{"formula": "reaction MoCp2Cl2* + SiH3* → MoCp2Cl* + SiH3Cl* on Mo(110)", "xc": "harmonic transition-state theory on r²SCAN+rVV10//rev-vdW-DF2", "remark": "the same calculation in rev-vdW-DF2 missed its lab check on barriers; the barrier may be far too high, as the path may not begin at the reactant's lowest pose; only an estimate, as no saddle converged", "lg(kf/s⁻¹) at 200 °C, site-normalised, unit coverages": -4.5, "lg(kf/s⁻¹) at 300 °C, site-normalised, unit coverages": -1.4, "lg(kf/s⁻¹) at 400 °C, site-normalised, unit coverages": 0.9, "log10 of the reverse rate coefficient in s⁻¹ per surface site at 300 °C, for unit coverages of the reacting species": -22.4}
{"formula": "CH3CH2CH3* dissociation to CH3CH2CH2* + H* at the (111) surface of rhodium", "xc": "harmonic transition-state theory on optB88-vdW//rev-vdW-DF2", "remark": "the same calculation in rev-vdW-DF2 missed its lab check on barriers", "log10 k_fwd (s⁻¹) at 200 °C": 6.0, "log10 k_fwd (s⁻¹) at 300 °C": 7.1, "log10 k_fwd (s⁻¹) at 400 °C": 7.9, "log10 of the reverse rate coefficient in s⁻¹ per surface site at 300 °C, for unit coverages of the reacting species": 9.0, "log10 of the reactive sticking probability at 300 °C": -3.8}
{"formula": "CH3NC(CH3)NCH2* dissociation to CH3NC(CH3)NCH* + H* at the (10-11) surface of ruthenium", "xc": "harmonic transition-state theory on RPBE//rev-vdW-DF2", "log10 k_fwd (s⁻¹) at 200 °C": 11.1, "log10 k_fwd (s⁻¹) at 300 °C": 11.4, "log10 k_fwd (s⁻¹) at 400 °C": 11.6, "log10 of the reverse rate coefficient in s⁻¹ per surface site at 300 °C, for unit coverages of the reacting species": 6.3, "log10 of the reactive sticking probability at 300 °C": 0.0}
{"formula": "the reaction SiHCl* → SiCl* + H* on Si-terminated C54-TiSi2(111)", "xc": "harmonic transition-state theory on r²SCAN+rVV10//rev-vdW-DF2", "remark": "the same calculation in rev-vdW-DF2 missed its lab check on barriers", "log10 k_fwd (s⁻¹) at 200 °C": 6.5, "log10 k_fwd (s⁻¹) at 300 °C": 7.6, "log10 k_fwd (s⁻¹) at 400 °C": 8.4, "log10 of the reverse rate coefficient in s⁻¹ per surface site at 300 °C, for unit coverages of the reacting species": 9.0}
{"formula": "NHN* dissociation to N2* + H* at the (111) surface of iridium", "xc": "harmonic transition-state theory on rev-vdW-DF2", "remark": "this method missed its lab check on barriers; the saddle is mainly another motion than the bond's breaking", "log10 k_fwd (s⁻¹) at 200 °C": 7.1, "log10 k_fwd (s⁻¹) at 300 °C": 8.3, "log10 k_fwd (s⁻¹) at 400 °C": 9.1, "log10 of the reverse rate coefficient in s⁻¹ per surface site at 300 °C, for unit coverages of the reacting species": -2.4}
{"formula": "loss of one Cl atom from adsorbed SiClN(CH3)2 to the surface, forming SiN(CH3)2* and Cl*, on Si-terminated TaSi2(10-12)", "xc": "harmonic transition-state theory on r²SCAN+rVV10//rev-vdW-DF2", "remark": "the same calculation in rev-vdW-DF2 missed its lab check on barriers", "log10 k_fwd (s⁻¹) at 200 °C": 4.8, "log10 k_fwd (s⁻¹) at 300 °C": 6.4, "log10 k_fwd (s⁻¹) at 400 °C": 7.4, "log10 of the reverse rate coefficient in s⁻¹ per surface site at 300 °C, for unit coverages of the reacting species": 3.4}
{"formula": "the reaction SiFI3* → SiFI2* + I* on Ni-terminated δ-Ni2Si(100) (axes b < a < c)", "xc": "harmonic transition-state theory on optB88-vdW//rev-vdW-DF2", "remark": "the same calculation in rev-vdW-DF2 missed its lab check on barriers", "log10 k_fwd (s⁻¹) at 200 °C": 12.2, "log10 k_fwd (s⁻¹) at 300 °C": 12.4, "log10 k_fwd (s⁻¹) at 400 °C": 12.5, "log10 of the reverse rate coefficient in s⁻¹ per surface site at 300 °C, for unit coverages of the reacting species": -4.7, "log10 of the reactive sticking probability at 300 °C": 0.0}
{"formula": "reaction Cu(CF3C(O)CC(CF3)O)(vtms)* → Cu(vtms)* + CF3C(O)CC(CF3)O* on Cu(111)", "case": "vtms: vinyltrimethylsilane, SiC5H12", "xc": "harmonic transition-state theory on optB88-vdW//rev-vdW-DF2", "remark": "the same calculation in rev-vdW-DF2 missed its lab check on barriers; no saddle was found on the path", "log10 k_fwd (s⁻¹) at 200 °C": 10.7, "log10 k_fwd (s⁻¹) at 300 °C": 11.3, "log10 k_fwd (s⁻¹) at 400 °C": 11.7}
{"formula": "reaction AlH2(acac)* → AlH(acac)* + H* on Al-terminated θ-CuAl2(001)", "case": "acac: acetylacetonate", "xc": "harmonic transition-state theory on rev-vdW-DF2", "remark": "this method missed its lab check on barriers; the surface itself rearranges", "log10 k_fwd (s⁻¹) at 200 °C": 5.9, "log10 k_fwd (s⁻¹) at 300 °C": 7.1, "log10 k_fwd (s⁻¹) at 400 °C": 8.1, "log10 of the reverse rate coefficient in s⁻¹ per surface site at 300 °C, for unit coverages of the reacting species": 7.8}
{"formula": "splitting of chemisorbed SiClF3 into adsorbed SiClF2 and a fluorine adatom on Si-terminated WSi2(112) with the tetragonal structure", "xc": "harmonic transition-state theory on optB88-vdW//rev-vdW-DF2", "remark": "the same calculation in rev-vdW-DF2 missed its lab check on barriers", "log10 k_fwd (s⁻¹) at 200 °C": 4.3, "log10 k_fwd (s⁻¹) at 300 °C": 5.6, "log10 k_fwd (s⁻¹) at 400 °C": 6.5, "log10 of the reverse rate coefficient in s⁻¹ per surface site at 300 °C, for unit coverages of the reacting species": -3.8, "log10 of the reactive sticking probability at 300 °C": -7.3}